Calculated properties

TiVO4 (Aem2) | HSE06, on the structure from r2SCAN, of the electrons alone, at long wavelengths | birefringence 0.293 | refractive index 2.236
LiAlO2 (Ia-3d) | r²SCAN | shear modulus 45 GPa | Young's modulus 117 GPa
pseudobrookite-type Sc2TiO5 | r²SCAN | formation energy -3.66 eV/atom
Rh2Si3Se3 (R-3) | r2SCAN+rVV10 | volume 18.5 Å³/atom
BaGeSi (P3m1) | r²SCAN | shear modulus 21 GPa | Young's modulus 51 GPa
LiAg2SbSeS3 (P1) | r²SCAN | bulk modulus 41 GPa
CaTaNbO4 (Pmc21) | r²SCAN | magnetic moment 0.00 μB/atom
SrTcO3 (Pm-3m) | r²SCAN | density 6.24 g/cm³ | energy above competing phases 10 meV/atom | cohesive energy 5.73 eV/atom
CdIn3SnP5 (C2221), temperature: 300 | r2SCAN+rVV10 | lattice thermal conductivity in its best direction at 300 K by the Boltzmann equation in r2SCAN 26.14 W/(m K) | mean lattice thermal conductivity with one isotope of each element at 300 K by the Boltzmann equation in r2SCAN 25.18 W/(m K) | share of the heat-carrying phonons' scattering that is by four-phonon collisions at 300 K by the Boltzmann equation in r2SCAN 20.7 % | free path beyond which half of the heat is carried at 300 K by the Boltzmann equation in r2SCAN 388.7 nm | lattice thermal conductivity along a at 300 K by the Boltzmann equation in r2SCAN 21.05 W/(m K) | lattice thermal conductivity along b at 300 K by the Boltzmann equation in r2SCAN 25.60 W/(m K)
BaNiC2 (P41), temperature: 600, bands: hse06, carriers: electrons, doping: 19 | phonons at Γ and the response to a field (r2SCAN+rVV10) | static permittivity, as AMSET was given it 15.7 | polar phonon's effective energy 25 meV
(BF3)(SOF2)(CF4)2 (P1), gap: G0W0 | G0W0 from r2SCAN | calculated least direct gap by G0W0, before the exciton 11.31 eV
K2PdO2 (Immm) | GGA-PBEsol | formation energy -1.08 eV/atom